Computed values

Q: What does r2SCAN give for a Si dangling bond backed by C_2O in the interface region of SiO$_{2}$ on the 3C-SiC(001) substrate (0.8 Å into the 3C-SiC from interface 1, total charge 0, reaction: Si• + H2O → Si-OH + H) (remark: one path at one site in one model; the bonds that change differ from those named; not checked against measurements)?
A: The initial-state energy on the reaction path, measured from the bare neutral dangling bond and isolated H$_{2}$O is -0.32 eV.

Task: estimate the r²SCAN+rVV10 result for Si dangling bond back-bonded to two Si and one O near the HfO$_{2}$/Si(001) interface (0.6 Å into the Si from interface 2, the lower (001) face of Si against HfO2, total charge 0, reaction: Si• + H2O → Si-OH + H) (remark: one path at one site in one model; the released atom ends up bonded, not free; the start was held apart, and is no minimum; the path dips below its start; not checked against measurements).
Answer: initial-state energy on the reaction path, measured from the bare neutral dangling bond and isolated H$_{2}$O -0.54 eV